Computed values

ωB97M-V/SMD//B3LYP-D4 predicts that the first transition state in the aqueous cleavage of the Ti-N bond of Ti(OH)3-NHTi(OH)3 (a cluster model of the oxidised surface of a nitride of Ti) by HF2⁻ with NH4⁺ (3 further explicit waters, etchant at 1 mol/L, its parts already together, a path on which the metal first binds the new group; at this point: Ti-F forms) has a Wiberg index of the scissile Ti–N bond to the leaving group of 0.50, an IAO charge on the central Ti atom of 1.39 e, an IAO charge q(N) of the leaving atom of -0.93 e and a Wiberg bond index of the forming Ti–F bond of 0.09.